First-principles data

rev-vdW-DF2//r2SCAN+rVV10 gives the reaction Ru(EtCp)(C7H8)* + H2 → RuH(C7H8)* + EtCpH on wurtzite CoO(0001) with 5.7 bridging OH per nm² (a model of cobalt's native oxide), carrying the product of Ru(EtCp)2 → C14H17Ru* + H* (by C-H scission, and then H2O leaves to the gas, taking the surface's OH with it) (1.40 nm² cell) (remark: not checked against measurements; the precursor's own reaction is doubtful; this method nearly closes the oxide's gap) a reaction energy (from the separated reactants to the adsorbed products) of 1.01 eV and a reaction energy (from the separated reactants to the separated products, with the surface annealed) of 1.02 eV.

r2SCAN+rVV10 predicts that the reaction Co(C5H5)* + H2 → CoH* + CpH on amorphous SiO2 at 4.1 OH·nm⁻² bearing the O-Co(C5H5)* species left when Cp2Co reacts with O-H* and gives off C5H6 (1.45 nm² supercell) (remark: not checked against measurements; one patch of a glass that a learned potential made; the precursor's own reaction is doubtful; the slab has a lower form) has a reaction energy (from the separated reactants to the adsorbed products) of 0.09 eV, a reaction energy (from the separated reactants to the separated products) of 2.08 eV and a desorption energy of the gaseous product of 1.99 eV.

HSE06-D3(BJ)//r2SCAN+rVV10 gives the reaction O-H* + Ru(PhEt)(Et-chd) → O-Ru(PhEt)(Et-chd·H)* (Ru(PhEt)(Et-chd) = (1-ethyl-1,4-cyclohexadiene)(ethylbenzene)ruthenium) on native oxide of molybdenum, modeled as amorphous MoO3 with 4.1 OH per nm² (1.46 nm² supercell) (remark: not checked against measurements; one patch of a glass that a learned potential made) a reaction energy (from the separated reactants to the adsorbed products, with the surface annealed) of -1.75 eV.

rev-vdW-DF2//r2SCAN+rVV10 predicts that the reaction Ru(tmm)(CO)3 → Ru(tmm)(CO)2* + CO (Ru(tmm)(CO)3 = tricarbonyl(trimethylenemethane)ruthenium) at a full inhibitor layer of butanethiol (bound by BuSH + NH2* → C4H9S* + NH3; 3.4 per nm²), less one molecule per cell, on Si(100)-(2×1), with one NH2 and one H on each dimer, and every NH2 on the same side of the row (1.18 nm² cell) (remark: not checked against measurements) has a reaction energy (from the separated reactants to the adsorbed products) of 1.13 eV.

rev-vdW-DF2//r2SCAN+rVV10 gives the reaction CoCp(CO)2 → Co(CO)2* + C5H5* (CoCp(CO)2 = dicarbonyl(cyclopentadienyl)cobalt) on clean Co(0001) surface (0.84 nm² supercell) (remark: not checked against measurements; a structure isn't fully relaxed; other bonds change too) a reaction energy (from the separated reactants to the adsorbed products) of -2.55 eV.

optB88-vdW//r2SCAN+rVV10 predicts that the reaction MoO2Cl2 → MoO2Cl* + Cl* at a full inhibitor layer of (dimethylamino)trimethylsilane (bound by SiMe3(NMe2) → SiC5H14N* + H*; 2.7 per nm²), less one molecule per cell, on bare CoSi2(111), ending in a Si-Co-Si trilayer (1.10 nm² cell) (remark: not checked against measurements) has a reaction energy (from the separated reactants to the adsorbed products) of -2.77 eV.

RPBE//r2SCAN+rVV10 gives the reaction MoOCl4 → MoOCl3* + Cl* on clean Ru(0001) surface (1.01 nm² supercell) (remark: not checked against measurements) a reaction energy (from the separated reactants to the adsorbed products) of -2.75 eV.

HSE06-D3(BJ)//r2SCAN+rVV10 predicts that the reaction [C4H9S]* + ZrCl4 → Cl* + [C4H9S]ZrCl3 at a full inhibitor layer of butanethiol (bound by BuSH + OH* → C4H9S* + H2O; 3.3 per nm²) on amorphous HfO2 surface bearing 6.7 OH groups per nm² (1.19 nm² supercell) (remark: not checked against measurements; in the adsorbed product the ligand only bridges to the surface; one patch of a glass that a learned potential made) has a reaction energy (from the separated reactants to the adsorbed products) of -1.32 eV.

r2SCAN+rVV10 gives the reaction MoCl5 → MoCl4* + Cl* at a full inhibitor layer of butanethiol (bound by BuSH → C4H9S* + ½ H2; 5.3 per nm²) on W(110), with half a layer of O in threefold hollows (2×1) (1.70 nm² cell) (remark: not checked against measurements; a product has no bond to the surface, and might desorb; includes a rearrangement of the surface; the inhibitors move aside, over an unknown barrier) a reaction energy (from the separated reactants to the adsorbed products) of -0.84 eV.

r2SCAN+rVV10 predicts that the reaction Hf(NMe2)4 → C8H23HfN4* + H* (by C-H scission, on the surface's metal atoms; Hf(NMe2)4 = tetrakis(dimethylamido)hafnium) at a full inhibitor layer of (dimethylamino)trimethylsilane (bound by SiMe3(NMe2) → SiC3H9* + C2H6N*; 1.1 per nm²) on molybdenum (110) surface with an ordered (2×1) oxygen adlayer in three-fold hollows at half-monolayer coverage (1.82 nm² supercell) (remark: not checked against measurements; no path to this product was searched; the inhibitors move aside, over an unknown barrier) has a reaction energy (from the separated reactants to the adsorbed products) of -1.90 eV.

optB88-vdW//r2SCAN+rVV10 gives the reaction [C4H7O2]* + MoO2Cl2 → Cl* + [C4H7O2]MoO2Cl* at a full inhibitor layer of butanoic acid (bound by nPrCOOH → C4H7O2* + ½ H2; 5.6 per nm²), less one molecule per cell, on TiN(100) (clean surface) (1.78 nm² supercell) (remark: not checked against measurements; in the adsorbed product the ligand only bridges to the surface) a reaction energy (from the separated reactants to the adsorbed products) of -1.81 eV.

ωB97M-V//r2SCAN+rVV10 gives the reaction O-H* + MoO2Cl2 → O-MoO2Cl* + HCl at a full inhibitor layer of trimethoxy(phenyl)silane (bound by SiPh(OMe)3 + H* → SiC8H11O2* + CH4O; 1.8 per nm²), less one molecule per cell, on amorphous Al2O3 surface bearing 7.2 OH groups per nm² (1.11 nm² supercell) (remark: not checked against measurements; one patch of a glass that a learned potential made; the slab has a lower form) a reaction energy (from the separated reactants to the adsorbed products) of -1.12 eV and a reaction energy (from the separated reactants to the separated products) of -0.84 eV.

rev-vdW-DF2//r2SCAN+rVV10 predicts that the reaction Ru(acac)2* + H2 → RuH(acac)* + Hacac on amorphous Si3N4 with 4.3 NH2 and 4.3 NH per nm², carrying the product of N-H* + Ru(acac)3 → N-Ru(acac)2* + Hacac (2.33 nm² supercell) (remark: not checked against measurements; its edge-sharing tetrahedra may be unusually reactive; one patch of a glass that a learned potential made; the slab has a lower form) has a reaction energy (from the separated reactants to the adsorbed products) of 0.75 eV, a reaction energy (from the separated reactants to the separated products) of 1.81 eV and a desorption energy of the gaseous product of 1.06 eV.

rev-vdW-DF2//r2SCAN+rVV10 gives the reaction C3H9OSi* + H2 → C3H10OSi + H* at a full inhibitor layer of (dimethylamino)trimethylsilane (bound by SiMe3(NMe2) + H* → SiC3H9* + C2H7N; 2.5 per nm²) on model Ru native oxide: disordered RuO2 overlayer on Ru(0001), 3.8 OH per nm² (1.57 nm² supercell) (remark: r2SCAN+rVV10 missed its lab check on layers' densities and losses; its electronic state is in doubt; one patch of a glass that a learned potential made) a reaction energy (from the separated reactants to the adsorbed products) of -0.62 eV, a reaction energy (from the separated reactants to the separated products) of 0.63 eV and a desorption energy of the gaseous product of 1.25 eV.

RPBE//r2SCAN+rVV10 predicts that the reaction SiMe3(NMe2) → C5H14NSi* + H* (by C-H scission, on the surface's metal atoms; SiMe3(NMe2) = (dimethylamino)trimethylsilane) on bare β-Mo2N(001) (1.44 nm² supercell) (remark: not checked against measurements; its electronic state is in doubt; r2SCAN+rVV10's magnetism here may be an artefact; the slab has a lower form) has a reaction energy (from the separated reactants to the adsorbed products) of 0.23 eV.

rev-vdW-DF2//r2SCAN+rVV10 gives the reaction Hf(NMe2)4 → Hf(NMe2)3* + NMe2* (Hf(NMe2)4 = tetrakis(dimethylamido)hafnium) at a full inhibitor layer of (dimethylamino)trimethylsilane (bound by SiMe3(NMe2) → SiC5H14N* + ½ H2; 1.9 per nm²) on clean c-TaN(100), distorted (1.54 nm² supercell) (remark: not checked against measurements; its electronic state is in doubt; the ideal slab's distortion is peculiar to this cell) a reaction energy (from the separated reactants to the adsorbed products) of -0.15 eV.

r2SCAN+rVV10 predicts that the reaction [C6H6N]* + Si2Cl6 → Cl* + [C6H6N]Si(SiCl3)Cl2 at a full inhibitor layer of aniline (bound by aniline → C6H6N* + ½ H2; 5.4 per nm²) on bare Cu(111) (1.48 nm² cell) (remark: not checked against measurements; a surface atom is drawn up, over an unknown barrier) has a reaction energy (from the separated reactants to the adsorbed products) of 0.10 eV and a reaction energy (from the separated reactants to the separated products) of 1.02 eV.

r2SCAN+rVV10 predicts that the reaction Ru(PhEt)* + H2 → RuH(PhEt·H)* on AlN(0001), with NH2 on three in four of the top Al atoms and NH3 on the rest, carrying the product of Ru(PhEt)(Et-chd) → Ru(PhEt)* + Et-chd (1.00 nm² cell) (remark: not checked against measurements; a structure isn't fully relaxed; the path runs on past a lower product; the polar slab has an unscreened field; the precursor's own reaction is doubtful) has a reaction energy (from the separated reactants to the adsorbed products) of -0.43 eV.

HSE06-D3(BJ)//r2SCAN+rVV10 gives the reaction GeCl4 → GeCl3* + Cl* (opening one of the surface's Si-Ge bonds) on 2×1 reconstruction of the Si0.5Ge0.5 (100) surface terminated with one hydrogen per dimerized atom (1.22 nm² supercell) (remark: not checked against measurements; one random arrangement of the alloy; other bonds change too) a reaction energy (from the separated reactants to the adsorbed products) of 0.13 eV.

optB88-vdW//r2SCAN+rVV10 predicts that the reaction Hf(NMe2)4 → Hf(NMe2)3* + NMe2* (Hf(NMe2)4 = tetrakis(dimethylamido)hafnium) on clean Rh(111) surface (0.99 nm² supercell) (remark: not checked against measurements; its electronic state is in doubt; r2SCAN+rVV10's magnetism here may be an artefact) has a reaction energy (from the separated reactants to the adsorbed products) of -2.64 eV.